Calculated properties

At the r2SCAN+rVV10 level, Ba4IrI2Br in P2/m shows a colour parameter L* of 54, a CIELAB a* of -1, a b* of -9 and a C* of 9.

According to DFT-r2SCAN, Sc2Rh3Al in Cmmm has a bulk modulus B0 of 167 GPa.